DFT results

Nb₂TaTi (Fm3̄m) / PET-OMAD-S (machine-learned potential) (remark: without LO-TO splitting) / highest optical phonon frequency at Γ: 213 cm^-1
Zr₃Mg (I4/mmm) / EAM (force field) (remark: without LO-TO splitting) / highest optical phonon frequency at Γ: 300 cm^-1
Ga₂Ru (Fddd), pressurized to 3 GPa / PET-MAD-S 1.6 (machine-learned potential) (remark: without LO-TO splitting) / highest optical phonon frequency at Γ: 287 cm^-1
ordered CaCuP₀.₅As₀.₅ (P6̄m2), ε_[11̄00] = +1.6%, uniaxial / r2SCAN (remark: without LO-TO splitting) / highest optical phonon frequency at Γ: 267 cm^-1